Computed values

Within HISS + one-dimensional multiphonon theory with HSE06 coupling, Ga at the Al position neighboring a N vacancy in wurtzite AlN (net spin moment: 0 μB for charge +3, 1 μB for charge +2) (remark: other routes probably dominate; the repulsion is overstated; such values missed their lab check badly, and real capture can be far faster) is found to have a σ_p (direct multiphonon, 300 K, q = +2) of 1.1e-21 cm².
F at the O position neighboring Nb at the Zr position in monoclinic ZrO2 (charge 0, spin 1, on the O site with 3 Zr at a mean 2.09 Å, about C1 symmetry, nucleus: O with 3 Zr at 2.13 to 2.23 Å and 1 Nb at 2.20 Å, 2.2 Å from the atom with the most spin) was studied in HSE, where its ¹⁷O hyperfine coupling (A_xx + A_yy + A_zz)/3 equals 1.32 MHz, its uniaxial hyperfine constant b of the oxygen-17 nucleus (A∥ = a + 2b) equals -1.76 MHz, its nuclear quadrupole coupling constant of ¹⁷O equals -0.76 MHz, its η equals 0.48, its Voronoi spin population of the atom equals 0.065 electrons and its net p-electron spin within the atom's projector augmented-wave sphere equals 0.013 electrons.
Within LAK on r2SCAN geometries, an O atom (bonded to 1 In and 2 Ga; 3.94 Å from the defect) at interstitial H (charge -1; as a hydroxyl; nearest metals Ga at 2.6 Å, In at 2.7 Å, In at 2.7 Å, In at 2.8 Å and Ga at 3.0 Å) in amorphous In-Ga oxide (In:Ga = 2:1) (remark: such values missed their lab check; a learned potential made the glass; it may ionize in a larger cell; metals trap two of the electrons, and in HSE06 such forms are almost never as stable as charge +1) is found to have a ¹⁷O quadrupole coupling constant (C_Q) of 3.11 MHz.
Within HSE, H_i point defect near the interface of a-HfO2 on a-SiO2 (d = 0.8 Å from interface 1 into a-HfO2, bonding: 1 O (q = +1), 2 Hf (q = -1)) (remark: one site in one model; shallow levels aren't counted) is found to have a preferred charge state for a Fermi level at the valence band top of amorphous HfO2 of 1 e and a stable charge state at the CBM of amorphous HfO2 of -1 e.